Computed values

tetragonal thallium monoselenide (space group #140), (101) slab, film 5.4 angstroms in thickness / r²SCAN / E_surf 0.22 J/m^2
CdMg3 (space group #221), (111) slab, film 7.5 angstroms in thickness / PBE (remark: doubtful: it includes the strain energy of another functional's geometry) / E_surf 0.48 J/m^2
Pd4S (tetrapalladium sulfide) (space group #114), (100) slab, film 5.1 angstroms in thickness / PBEsol / E_surf 1.21 J/m^2
Pb7S6Se (space group #12), (110) slab, film 8.3 angstroms in thickness / PBEsol (remark: doubtful: it includes the strain energy of another functional's geometry) / E_surf 0.41 J/m^2